Simulation summary

According to rev-vdW-DF2, Al6N5P (Cm, monoclinic) has a conduction-band effective mass of 0.31 mₑ.

At the r2SCAN+rVV10 level, Pb3HfTi2O9 (Cmmm, orthorhombic) (under 4 GPa pressure) (remark: doubtful) shows a conduction-band effective mass of 0.76 mₑ.

According to DFT-PBE, Sr2ZrRuO6 (P4/mmm, tetragonal) has a DOS within ~0.2 eV of EF of 0.231 states/eV per atom, a DOS spin polarization near EF of -70.62 % and a maximum local spin moment of 1.401 μB.

According to PBE0, Na2FeO3 (Cmc21) (+1% biaxial strain in the (001) plane) (remark: doubtful: the step to a band edge, which was taken from another method's bands, may not hold here) has a theoretical bandgap energy of 2.8 eV.

According to AM05, a 2D sheet of CuC2N2S2 has a heat of formation of 0.4 eV atom⁻¹.

At the DFT-PBE level, Co5AgCu2 (Pm) shows an atomic volume of 12 A^3/atom.

According to CHGNet 0.3.0 (machine-learned potential), ordered Cd0.5Zn0.5Al2O4 (F-43m, cubic) (under 20 GPa pressure) has an atomic volume of 9 A^3/atom.

At the DFT-r2SCAN level, RuV2WO10 (Pmn21, orthorhombic) (+3% biaxial strain parallel to (001)) shows a cell parameter a of 5.632 angstrom, a b of 12.00 angstrom, a unit cell dimension c of 6.526 angstrom, a crystallographic density Dx of 4.118 g cm⁻³, a mean nearest-neighbour (NN) spacing of 1.760 angstrom and a d_min(Ru–first shell) of 1.763 angstrom.

According to DFT-PBEsol, MgSnGe2N4 (Cm, monoclinic) (under 10 GPa pressure) has an atomic volume of 12 A^3/atom.

According to DFT-PBE, Ti6Co3Al7 (Pmm2, orthorhombic) (under 10 GPa pressure) has a total magnetic moment per atom of 0.0 μ_B/atom.

According to r2SCAN+rVV10, PtMn3 (Pm-3m) (remark: not the ground state) has a total magnetic moment per atom of 2.6 μ_B/atom.

At the BLYP level, B2 CoAl (Pm-3m, cubic) (under 10 GPa pressure) shows an atomic volume of 11 A^3/atom.

According to DFT (LDA), WMoSe3Te (P3m1) (-1% biaxial strain in the (0001) plane) has a theoretical Eg^dir of 0.928 eV.

According to r2SCAN+rVV10, Al3B5N8 (Pmm2, orthorhombic) (remark: doubtful: it includes the strain energy of another functional's geometry) has a heat of formation of -1.0 eV atom⁻¹.

At the DFT-r2SCAN level, NaLaZr2O6 (Imm2, orthorhombic) shows a lowest zone-center optical phonon frequency (negative if imaginary) of 18.08 cm^-1.

According to CHGNet 0.3.0 (machine-learned potential), CoWP (Pnma, orthorhombic) (+1.5% biaxial strain parallel to (001)) (remark: doubtful: it relaxed to a cell whose proportions differ from the given one's by over 8%) has a strain energy Es of 2.298 meV per atom and a ⟨σ∥⟩ (tension positive) of 1.915 GPa.